First-principles data

Crystal; Space group; Theory; Remark; Result
SrCaYRuO6; No. 7; Boltzmann equation in r2SCAN; without scattering by spins; "κ_L anisotropy (max/min) at 300 K from the r²SCAN phonon BTE 1.17; minimum over directions of the lattice thermal conductivity κ_l at 300 K from r2SCAN Boltzmann transport 2.55 W/(m·K); average lattice thermal conductivity at 300 K (r2SCAN) 2.77 W/(m·K)"
MgNiGe2O6; No. 15; Boltzmann equation in r2SCAN; without scattering by spins; "κ_L anisotropy (max/min) at 300 K from the r²SCAN phonon BTE 1.70; minimum over directions of the lattice thermal conductivity κ_l at 300 K from r2SCAN Boltzmann transport 10.62 W/(m·K); κ_l,avg (300 K, phonon BTE, r2SCAN) 13.12 W/(m·K); mean phonon thermal conductivity κ_ph at 300 K and 50 nm grain size calculated with the r2SCAN functional 5.8 W/(m·K)"